Computed values

* Nb diffusion along the Σ5(210)[001] STGB in fcc Ir: RPBE (remark: the same calculation in r2SCAN missed its lab check) segregation energy relative to the most stable site in bulk Ir (negative = favourable) -0.19 eV
* Mn substituting for Si at the (211) twin boundary in C11b MoSi2, substituting on the most open Si site, one solute atom per 0.85 nm²: r2SCAN meta-GGA (remark: not checked against measurements) solute segregation energy, referenced to a substitutional site in bulk MoSi2 (negative values favour segregation) -1.44 eV
* hydroxylated m-HfO2(-111) with terminal and bridging OH coverages of 2.3 and 2.3 nm⁻², C atom (in C8H21HfN2O; bonded to 2 H, N and C; one of 4 alike) of the adsorbed product of the step O-Hf(NEt2)3* + H2O → O-Hf(NEt2)2(OH)* + HNEt2 (earlier: Hf(NEt2)4 binds at O-H and loses NEt2 as HNEt2), surface coverage 0.76 nm⁻²: r²SCAN ΔSCF on r²SCAN+rVV10 geometries (remark: not checked against measurements; the product may have lower forms) core-level C 1s binding-energy shift (relative to C bonded to 2 H, N and C in gaseous Hf(NEt2)4, a mean over 8 such atoms) 0.05 eV, initial-state part of the C 1s shift (relative to C bonded to 2 H, N and C in gaseous Hf(NEt2)4, a mean over 8 such atoms) 0.60 eV, final-state (screening) part of the C 1s shift (relative to C bonded to 2 H, N and C in gaseous Hf(NEt2)4, a mean over 8 such atoms) -0.55 eV
* a-SiO2 with a low mass density, reaction Si-O + HCl → Si-Cl + H-O of one molecule with one Si-O bond, for one 1.62 Å Si–O bond chosen for its low-energy transition state, attacked Si coordinated by 4 O, leaving O by 2 Si, Si–O–Si angle 129°: r²SCAN+rVV10 (remark: not checked against measurements; the glass is a bond-switching model) E(pre-reaction complex) − E(empty glass) − E(free molecule) -0.34 eV
* solid Cr(C5Me5)(C6H10)(NO) (C6H10 has SMILES C=C(C)C(=C)C), molecular crystal, sp. gr. P21/c, Z(primitive) = 4: rev-vdW-DF2 (remark: this method missed its lab check on differences between like compounds; this functional's sublimation energies depend on the pseudopotentials) vibrationless sublimation energy Δ_subE at 0 K 111.1 kJ/mol, ΔH_subl at 298 K (est., static energy less 2RT) 106.2 kJ/mol, E(unrelaxed isolated molecule) − E(crystal per molecule) 114.1 kJ/mol, ΔE_intra (crystal conformation → relaxed gas-phase conformation) -3.0 kJ/mol
* additional Br atom in a-TiSi, single cell, lowest-energy configuration, local environment Ti (2.56, 2.58, 2.61, 2.62, 2.77, 2.83 Å), no ZPE: r2SCAN meta-GGA (remark: not checked against measurements; a site's energy may be too low, if the glass itself settled; a most stable site has a host atom moved to another place, and a lower one may have been missed; a learned potential made the glass) solution energy per atom at the energetically most favourable site, relative to Br2(g) 0.37 eV
* hydroxylated wurtzite ZnO(0001), with 5.6 bridging OH per nm², N atom (in C4H13N2OSn; bonded to 2 C and Sn) of the adsorbed product of the step O-Sn(NMe2)3* + H2O → O-Sn(NMe2)2(OH)* + HNMe2 (earlier: Sn(NMe2)4 binds at O-H and loses NMe2 as HNMe2), coverage 0.92 per nm²: PBEsol ΔSCF on r²SCAN+rVV10 geometries (remark: not checked against measurements; the slab has an unscreened polarization field; the product may have lower forms) N 1s core-level shift relative to N bonded to 2 C and Sn in gas-phase Sn(NMe2)4 -2.25 eV
* amorphous InGaZnO4 (cooled at 270 K/ps), In atom (bonded to 6 O; 3.64 Å from the defect) at an O vacancy with one H 4.0 Å away (charge +1; as H on metal; the missing O was bonded to 1 In and 2 Zn; the metals nearest to the vacant site are Zn at 1.8 Å, In at 2.2 Å, Zn at 2.3 Å, In at 2.8 Å and Ga at 3.1 Å): LAK on r²SCAN geometries (remark: such values missed their lab check, which had only other elements; a learned potential made the glass; includes a lasting rearrangement of the glass; the sign means little, as η is near 1) ¹¹⁵In nuclear quadrupole coupling constant (C_Q) -171 MHz